DFT results

| Crystal | Space group | System | Method | Remark | Result |
|---|---|---|---|---|---|
| CeAuOS | Cmme, No. 67 | - | PBEsol | - | volume 17.5 Å³ per atom |
| NbPt$_{2}$ intermetallic | Immm, No. 71 | - | WC | - | formation energy -0.74 eV per atom |
| copper magnesium chloride (Cu$_{2}$MgCl$_{4}$) | Aem2, No. 39 | at 0.5 GPa | HSE06 | - | calculated band gap 2.94 eV |
| I$_{2}$Br | C2, No. 5 | +0.5% uniaxial strain along [100] | HSE06+D3 | doubtful: it relaxed to a cell whose proportions differ from the given one's by over 8% | mean electron effective mass 1.00 electron masses |
| W2Cu5Pt7Au2 | I-42m | - | r2SCAN | - | density 17.41 g/cm³; mean distance to the nearest neighbour 2.703 Å; lattice constant a 5.451 Å; lattice constant c 15.69 Å; mean distance from the Au site to its 12 nearest neighbours 2.756 Å |
| As$_{4}$Se$_{2}$S$_{3}$ | C2/c, No. 15 | - | HSE06+D3(BJ) | doubtful | hole mass (harmonic mean over directions) 0.661 m_e |
| zirconium tin sulfide (ZrSn$_{2}$S$_{6}$) | P$\bar{3}$1m, No. 162 | - | vdW-DF | - | formation energy -0.94 eV per atom |
| Cu4AlInS6 | Cm | +1% uniaxial strain along [001] | HSE06 | - | volume 19.3 Å³ per atom |
| In$_{2}$PbCl$_{2}$Br$_{2}$ | C2/m, No. 12 | -1.2% biaxial strain in the (001) plane | r²SCAN+rVV10 | - | longest distance from Pb to its first shell of neighbours 3.010 Å; strain normal to the (001) plane 1.534 % |
| MgCu$_{2}$Zn$_{6}$ intermetallic | C2/m, No. 12 | - | r2SCAN | - | mean distance from the Cu site to its 11 nearest neighbours 2.688 Å |
| KLaSiSe$_{2}$S$_{2}$ | P2$_{1}$, No. 4 | - | PBEsol | - | calculated smallest direct gap 2.438 eV |
| vanadium titanium carbide (V$_{4}$TiC$_{5}$) | R$\bar{3}$m, No. 166 | -2% biaxial strain in the (0001) plane | HSE06 | - | density of states within about 0.2 eV of the Fermi level 0.248 states/eV per atom; energy relative to the unstrained cell 17.33 meV/atom; mean in-plane stress, positive in tension -15.94 GPa |
| vanadium tungsten oxide (V$_{2}$WO$_{8}$) | Cmm2, No. 35 | -0.5% biaxial strain in the (001) plane | r2SCAN | - | longest distance from V to its first shell of neighbours 1.992 Å; strain normal to the (001) plane 0.730 % |
| indium gallium fluoride (InGaF$_{6}$) | R$\bar{3}$, No. 148 | - | r2SCAN | - | formation energy -2.86 eV per atom |
| titanium(III) sulfide | R$\bar{3}$, No. 148 | +3% uniaxial strain along [11-20], other dimensions held | r²SCAN+D3(BJ)-ATM | - | density of states within about 0.2 eV of the Fermi level 0.610 states/eV per atom; energy relative to the unstrained cell 7.887 meV/atom; uniaxial stress, positive in tension 4.613 GPa |
| Cu$_{4}$AgSn intermetallic | C2/m, No. 12 | - | PET-MAD-S 1.6 (machine-learned potential) | doubtful: it relaxed to a cell whose proportions differ from the given one's by over 8% | bulk modulus 113 GPa |